crystal & symmetry & theory & remark & result \\
\hline
Er$_2$MoO$_6$ & P2/c, monoclinic & DFT (r2SCAN) & - & decomposition energy (negative if stable) -34 meV atom⁻¹ \\
Hg$_2$GaTe$_3$Br & P2$_1$, monoclinic & r²SCAN+rVV10 & with spin-orbit coupling & decomposition energy (negative if stable) 41 meV atom⁻¹ \\
ReOs2Al3Ge2 & P4/mmm & DFT (r2SCAN) & with spin-orbit coupling & decomposition energy (negative if stable) 36 meV atom⁻¹ \\
Cs$_2$PbGe & Ibca, orthorhombic & DFT (r2SCAN) & with spin-orbit coupling & decomposition energy (negative if stable) 45 meV atom⁻¹ \\
Li$_8$Mg$_4$Hg$_3$ZnP$_8$ & P-4, tetragonal & DFT (r2SCAN) & - & decomposition energy (negative if stable) 30 meV atom⁻¹ \\
CuAgAsP$_3$ & P2$_1$/c, monoclinic & r²SCAN+rVV10 & - & decomposition energy (negative if stable) 28 meV atom⁻¹ \\
Lu4HfTi3O14 & Cc & r²SCAN+U & - & decomposition energy (negative if stable) 24 meV atom⁻¹ \\
K8TaMo7O24 & P4/mmm & DFT (r2SCAN) & - & decomposition energy (negative if stable) 6 meV atom⁻¹; DOS at E$_F$ 0.22 per eV per atom \\
K$_2$CuNpO$_6$ & I4/m, tetragonal & r²SCAN+U & - & decomposition energy (negative if stable) 73 meV atom⁻¹ \\
Gd$_2$Mn$_2$Ni$_5$Cu$_3$ & Cmcm, orthorhombic & DFT (r2SCAN) & - & decomposition energy (negative if stable) 10 meV atom⁻¹; cohesive energy per atom 4.38 eV atom⁻¹; DOS at E$_F$ 0.43 per eV per atom \\
CaHg$_3$BrF & P4/nmm, tetragonal & DFT (r2SCAN) & with spin-orbit coupling & decomposition energy (negative if stable) 47 meV atom⁻¹ \\
TaSi$_2$P$_4$ & R3m, rhombohedral & r²SCAN+D4 & - & decomposition energy (negative if stable) 58 meV atom⁻¹; DOS at E$_F$ 0.30 per eV per atom \\